Computed values

Within ωB97M-V/SMD//B3LYP-D4 with no outer waters, aqueous [WO2(C3H3O4)2(OH)]⁻ (distorted octahedral, singlet, ligand bound by 3 carboxyl O, protonated at carboxyl O ×2; ligand, in any protonation state: malonate) is found to have a lowest W–O(carboxyl) Wiberg bond index of 0.21, a W–O(ligand carboxyl) Wiberg bond order (max.) of 0.52, a smallest W–O(oxo) WBI of 1.64, a W–O(oxo) Wiberg bond order (max.) of 1.66 and a Wiberg bond index (WBI) between W and the hydroxo ligand of 0.86.